## H2CaCdO2Cl2 (P3m1), 3/3 SL
GGA-PBE results
remark: doubtful
hole mass (harmonic mean over directions): 2.047 m_e

## cubic perovskite lanthanum scandium oxide (Pm-3m)
mBJ results
hole mass (harmonic mean over directions): 0.858 m_e

## Bi2Se3 (dibismuth triselenide), 2D form, parallel-stacked bilayer with Se directly above non-interfacial Se
PBE+D4 results
binding energy of the two layers: 0.413 J/m²

## MoSSe, 2D form, 180°-twisted bilayer with S in the hollow position
HSEsol results
calculated band gap: 1.4 eV

## TiRuNiAl (P4mm)
GGA-PBE results
density of states within about 0.4 eV of the Fermi level: 0.483 states/eV per atom

## Th2N2BrCl (P4mm), 1/1 SL
PET-MAD-S 1.6 (machine-learned potential) results
volume: 21 Å³ per atom

## MoTe2, sheet, two layers, parallel, Te over Te
optB86b-vdW results
electron affinity: 4.0 eV

## TaS2 (tantalum disulphide), 2D form, parallel-stacked bilayer, S on top of S
GGA-PBEsol results
density of states within about 0.2 eV of the Fermi level: 0.745 states/eV per atom

## Mg2Cu4SnSi (P-6m2), 1/1 SL
GGA-PBE results
density of states within about 0.4 eV of the Fermi level: 0.239 states/eV per atom

## HfTiN2 (P-3m1)
LDA results
remark: doubtful: it includes the strain energy of another functional's geometry
formation energy: -1.8 eV per atom

## Ba2TaSnO6 (P4/mmm)
SCAN results
remark: doubtful: it includes the strain energy of another functional's geometry
formation energy: -2.8 eV per atom

## In2Ga2P2BiSb (P3m1), 2/2 SL
GGA-PBEsol results
density of states within about 0.4 eV of the Fermi level: 0.248 states/eV per atom

## ScAlB2N4 (P3m1), 1 + 1 superlattice
GGA-PBEsol results
formation energy: -0.9 eV per atom

## TaNbAsP (Pmm2), 1/1 SL
PET-OMat-S (machine-learned potential) results
shear modulus (Hill average): 100.2 GPa
Young's modulus (Hill average): 253.8 GPa

## Ga2SeS, sheet, two layers, turned 180°, S over a hollow
r2SCAN+D3(BJ) results
remark: doubtful
electron affinity: 3.6 eV

## TaNb3As2P2 (Pmm2)
GGA-PBEsol results
formation energy: -0.9 eV per atom

## Al2Ga2N2PAs (Pm), 1/1 SL
rVV10 results
density of states within about 0.4 eV of the Fermi level: 0.106 states/eV per atom

## SbAsS2I2 (Pmc2_1), 2/2 SL
rev-vdW-DF2 results
mean electron effective mass: 0.29 electron masses

## LaGeSn (I-4m2)
MACE-MPA-0 (machine-learned potential) results
formation energy: -0.6 eV per atom

## TiAlW4 (Cmme), 2/2 SL
EAM (force field) results
shear modulus (Hill average): 79.90 GPa
Young's modulus (Hill average): 208.1 GPa

## Cd2Hg2S2TeSe (Pm), 1/1 SL
GGA-PBE results
volume: 30 Å³ per atom

## CuI, sheet, two layers, parallel, I over I
HSE03 results
calculated smallest direct gap: 2.876 eV

## MnFeCo6 (Pmm2), 1 + 1 superlattice
GGA-PBE results
remark: doubtful
density of states within about 0.4 eV of the Fermi level: 1.276 states/eV per atom
spin polarisation near the Fermi level: -23.92 %
largest spin moment on one atom: 2.408 μB

## InTe (indium(II) telluride), 2D form
PBEsol+D3 results
ionization potential: 5.4 eV